According to transition-state theory on rev-vdW-DF2//r2SCAN+rVV10, the reaction O-H* + SiH3(NiPr2) → O-SiH2(NiPr2)* + H2 (SiH3(NiPr2) = (diisopropylamino)silane) on methylated amorphous SiO2 (a model of SiOCH), with 2.8 Si-CH3 and 1.4 OH per nm² (1.45 nm² cell, gas at 10 Pa) (remark: this method missed its lab check on sticking probabilities; one patch of a glass that a learned potential made; the slab may have a lower form; with estimated vibrations) has a log10 of the first-order rate constant for reaction of the adsorbed species, in s⁻¹, at 250 °C of -2.7.